Calculations on WMo7N8 (P-6m2) (-3% uniaxial strain along [1-100], other dimensions held) with DFT-PBEsol (remark: doubtful: the average over energy may be far from the value at the Fermi level itself, and can even change the other way) yield a density of states within about 0.4 eV of the Fermi level of 0.378 states/eV per atom.
With DFT (LDA), we obtain for ordered W₀.₅Mo₀.₅O₂ (No. 14) (remark: doubtful) a density of states within about 0.4 eV of the Fermi level of 0.351 states/eV per atom.
With DFT-PBE, we obtain for Zr₄CN (No. 13) a density of states within about 0.4 eV of the Fermi level of 0.564 states/eV per atom.
With optB88-vdW, we obtain for CaIn2 (P63/mmc) a density of states within about 0.4 eV of the Fermi level of 0.196 states/eV per atom.
Calculations on Ti₂Zr₃HfN₆ (No. 8) (+1% equibiaxial strain in (001), other strain components zero) with DFT-PBEsol yield a density of states within about 0.4 eV of the Fermi level of 0.384 states/eV per atom, an energy relative to the unstrained cell of 4.390 meV/atom and a mean in-plane stress, positive in tension of 6.190 GPa.
With DFT-PBEsol, we obtain for AlCrTiC (No. 156) (uniaxial [0001] strain of +3%) a density of states within about 0.4 eV of the Fermi level of 0.634 states/eV per atom, an energy relative to the unstrained cell of 9.064 meV/atom and a uniaxial stress, positive in tension of 7.872 GPa.
Calculations on Co₃Ta (No. 166) with DFT-PBEsol yield a density of states within about 0.4 eV of the Fermi level of 1.080 states/eV per atom.
Calculations on VNbTa₄N₆ (No. 174) (under an applied pressure of 2.5 GPa) with AM05 yield a density of states within about 0.4 eV of the Fermi level of 0.202 states/eV per atom.
With DFT-r2SCAN, we obtain for Hf₃Al₄C₆ (No. 166) (+1.5% equibiaxial strain in (0001), other strain components zero) (remark: doubtful: the k-mesh, or the interpolation on it, may be too coarse) a density of states within about 0.4 eV of the Fermi level of 0.131 states/eV per atom.
Calculations on Al₄LiAu (No. 66) with revPBE yield a density of states within about 0.4 eV of the Fermi level of 0.333 states/eV per atom.
With DFT-r2SCAN, we obtain for ordered WGe₀.₅Si₁.₅ (No. 6) (uniaxial [001] strain of -1.5%) a density of states within about 0.4 eV of the Fermi level of 0.119 states/eV per atom, an energy relative to the unstrained cell of 4.752 meV/atom and a uniaxial stress, positive in tension of -7.373 GPa.
With DFT (LDA), we obtain for VNbHf₂O₈ (No. 35) (uniaxial [100] strain of -3%) (remark: doubtful) a density of states within about 0.4 eV of the Fermi level of 0.327 states/eV per atom and a spin polarisation near the Fermi level of 91.42 %.